When Hg3BeS4 (I-42m) is calculated with derived from a search for surface states (r2SCAN) (remark: may differ on a face or cut of like energy), the fraction of the bulk semilocal band gap retained at the surface is 100 %.
We ran derived from a search for surface states (r2SCAN) on CdSb2O6 (P-31m) and found that its fraction of the bulk semilocal band gap retained at the surface is 91 %.